Calculated properties

- bare Cu(111), reaction C6H5S* + H2O → PhSH + OH* at a full inhibitor layer of benzenethiol (bound by PhSH → C6H5S* + ½ H2; 5.4 per nm²), 1.48 nm² cell, gas at 10 Pa: transition-state theory on rev-vdW-DF2//r2SCAN+rVV10 (remark: r2SCAN+rVV10 missed its lab check on layers' densities and losses; includes a rearrangement of the surface) Arrhenius activation energy of the surface reaction starting from the adsorbed state at 250 °C 0.48 eV, log10(k/s⁻¹) from the adsorbed state at 250 °C 8.7